formula & space group & system & theory & remark & result \\
\hline
Cu2NiTi3S8 & R-3m & +1.6% equibiaxial strain in (0001), other strain components zero & LDA & - & mean density of states in a window of roughly ±0.4 eV centred on EF 0.494 states/eV per atom; highest spin moment of any atom 0.000 μ_B \\
SrAg2Si2 & I4/mmm & under biaxial strain of +2% in the (001) plane & PET-OMAD-S (machine-learned potential) & without LO-TO splitting & highest-frequency Γ mode without LO–TO splitting 413 1/cm \\
AgPd6AuSn4 & C2/m & - & PBEsol & - & a 13.79 Å; cell parameter along the b axis 4.550 Å; unit-cell parameter c 7.876 Å; density 11.60 g/cm3; mean nearest-neighbour distance 2.708 Å; β angle of the conventional unit cell 124.7 deg \\
anhydrite (CaSO4) & - & ε = +1.6% along [100], all other strain components zero & mBJ & doubtful & directionally averaged hole effective mass (harmonic mean) 5.601 m0 \\